First-principles data

We ran HSE06 on CoPt7 (Fm-3m) (remark: doubtful) and found that its DOS near EF (about ±0.2 eV) is 0.510 states/eV per atom, its modulus of rigidity (Hill average) is 100.1 GPa, its aggregate Young's modulus Y (VRH) is 265.6 GPa, its single-crystal elastic constant C11 is 349.3 GPa, its single-crystal elastic constant C12 is 208.4 GPa and its single-crystal elastic constant C44 is 126.6 GPa.
When SnPbSi4CGe5 (R3) is calculated with PET-MAD-S 1.6 (machine-learned potential), the volume is 21.4 Å³ per atom.
We ran MACE-MPA-0 (machine-learned potential) on Y3Se2S2 (C2/m) and found that its enthalpy of formation is -1.95 eV atom⁻¹.
When Pt4NiCu5 (C2/m) is calculated with SevenNet-l3i5 (machine-learned potential), the minimum optical phonon frequency ω_min at the Γ point (imaginary modes negative) is 58.58 cm^-1.
We ran PBEsol on Fe2Pt5Ni3 (C2/m) (+1% uniaxial strain along [010]) and found that its volume is 13.1 Å³ per atom.
We ran PBE+U on TlMn3F7 (Imma) and found that its theoretical gap between occupied and unoccupied bands at the sampled k-points (may overestimate the band gap, reported as 0 below 0.1 eV) is 2.86 eV.
We ran PBEsol on MnPdSb4 (P2/m) (spins parallel) and found that its DOS near EF (about ±0.4 eV) is 0.475 states/eV per atom, its spin polarization around the Fermi energy is -29.69 % and its largest local spin magnetic moment μ_spin is 1.506 μ_B.
When Zn2SbFe3O8 (R-3m) is calculated with HSE06, the net magnetization is 0.93 Bohr magnetons per atom.
When Hf2TaSe6 (C2/m) is calculated with LDA (remark: doubtful: it includes the strain energy of another functional's geometry), the enthalpy of formation is -1.13 eV atom⁻¹.
We ran r2SCAN+D3(BJ) on C7H5NTe5 (P-1) and found that its crystallographic density Dx is 4.006 g/cm^3, its average nearest-neighbor distance is 1.473 Å, its unit-cell parameter a is 6.513 Å, its b is 9.708 Å, its cell length c is 10.59 Å and its average Te-site bond length (first coordination sphere) is 1.919 Å.
We ran r2SCAN on FeGe2 (I4/mcm) (+4.5% shear strain between [110] and [001]) and found that its net magnetization is 0.56 Bohr magnetons per atom.
When VCoSi (F-43m) is calculated with r2SCAN (remark: doubtful), the hole eff. mass (directional harmonic avg.) is 0.727 m₀.
When TaNb2 (Cmmm) is calculated with SCAN, the DOS near EF (about ±0.2 eV) is 1.431 states/eV per atom.
We ran PBEsol on LaNiNb2O7F (P4/mmm) and found that its enthalpy of formation is -2.53 eV atom⁻¹.
We ran AM05 on Na4Ag2I5Cl (C2/m) and found that its hole eff. mass (directional harmonic avg.) is 0.731 m₀.
We ran HSE06+D3(BJ) on Ti2TaS2Se4 (P3m1) and found that its theoretical Eg is 0.00 eV.
We ran PBEsol on Ge2STe (R3m) (-1.5% biaxial strain in the (0001) plane) and found that its minimum optical phonon frequency ω_min at the Γ point (imaginary modes negative) is 74.69 cm^-1.
When Hf8In (I4/mmm) is calculated with PBEsol, the enthalpy of formation is -0.07 eV atom⁻¹.
We ran rev-vdW-DF2 on ZrSe2 (R-3m) and found that its bulk modulus B is 31 GPa.
When Ag2Sn2SiGeSe8 (C2) is calculated with r2SCAN, the shortest bond length from Ge to its first coordination sphere is 2.369 Å and the d_max from Ge to its first coordination shell is 2.373 Å.
We ran rVV10 on C6H8P2O4S (P2_1/m) (remark: without LO-TO splitting) and found that its highest optical phonon frequency at Γ is 3125 cm^-1.
We ran r2SCAN+SOC on Pd9AgBi2 (P4/mmm) (at 8 GPa) and found that its volume is 15.8 Å³ per atom.
We ran r2SCAN on Nb3MoRu2 (P4/mmm) and found that its volume is 16.1 Å³ per atom.
We ran WC on Hg3BiI3 (Pm) (-1.5% uniaxial strain along [010]) and found that its volume is 38.8 Å³ per atom.
When CuGa2PS2 (I-4m2) (+1.5% uniaxial strain along [001]) is calculated with revTPSS, the theoretical Eg is 0.54 eV.
When anatase-type ZrO2 (I41/amd) is calculated with HSE06, the crystallographic density Dx is 4.782 g/cm^3, the average nearest-neighbor distance is 2.069 Å, the unit-cell parameter a is 4.002 Å, the cell length c is 10.69 Å and the minimum Zr–neighbor distance d_min is 2.069 Å. As measured, ZrO2 (phase not stated) has a density of 5.9 g/cm³.
When TaNbCo2Ag4 (P-4m2) is calculated with PBEsol, the DOS near EF (about ±0.2 eV) is 0.986 states/eV per atom.
When Mg3Se2S (Pm) is calculated with r2SCAN, the enthalpy of formation is -1.53 eV atom⁻¹.
We ran MS2 on TaPt (Pm-3m) and found that its enthalpy of formation is -0.29 eV atom⁻¹.
We ran PBEsol on α′-Ga2S3 (Cc) (+1.2% biaxial strain in the (001) plane) and found that its hole eff. mass (directional harmonic avg.) is 0.698 m₀, its E_strain is 0.891 meV/atom and its mean in-plane normal stress in the tension-positive convention is 0.768 GPa.
When Co3Cu5 (P4mm) is calculated with PBEsol, the volume is 11.1 Å³ per atom.
We ran PET-MAD-S 1.6 (machine-learned potential) on Ag6ZnGa (P4/mmm) and found that its single-crystal elastic constant C44 is 36.97 GPa, its Voigt-Reuss-Hill Poisson ratio ν_VRH is 0.366, its polycrystalline longitudinal elastic wave velocity vl is 3.388 km s⁻¹, its polycrystalline shear wave velocity is 1.558 km s⁻¹ and its elastic Debye temperature θD is 204.2 K.